- Ba3SSe2 in P-3m1: TASK directional harmonic mean hole mass ⟨1/m_h*⟩⁻¹ 0.677 m₀
- Ga3Se2Te in Cm, (001) biaxial strain, ε = +0.5%: PET-OMAD-S+D3(BJ) (machine-learned potential) (remark: without LO-TO splitting) top zone-centre optical mode 298 1/cm
- ordered In0.2Al0.8P0.6As0.4 in Imm2, (001) biaxial strain, ε = -3.6%: GFN1-xTB (tight binding) lowest ω_opt(Γ) (< 0 if imaginary) 45.71 1/cm
- InScY4Sb6 in Cm: PBEsol calculated VBM–CBM gap 0.0 eV
- AgCuGaSc in F-43m: HSE06 lowest ω_opt(Γ) (< 0 if imaginary) 107.8 1/cm
- ZrAl2 in P6/mmm, -4.5% uniaxial strain along [1-100]: PBEsol mean atomic volume 17 Å3/atom
- Zr4NiCu in P4/mmm: PBEsol ΔE_f -0.2 eV/atom
- CaHgSe2 in R-3m: PBEsol mean atomic volume 24 Å3/atom
- AlTiZn2 in P4/mmm: r2SCAN+SOC mean atomic volume 15 Å3/atom
- ThSi2-type Si2Y in I41/amd, -1.5% uniaxial strain parallel to [100]: PET-OMat-S (machine-learned potential) (remark: without LO-TO splitting) top zone-centre optical mode 400 1/cm
- InGa4Al3P8 in R3m: r2SCAN (remark: without LO-TO splitting) top zone-centre optical mode 470 1/cm
- K2Mg2O7Si2 in P-31m, at 1.5 GPa: SevenNet-0+D3(BJ) (machine-learned potential) (remark: without LO-TO splitting) top zone-centre optical mode 912 1/cm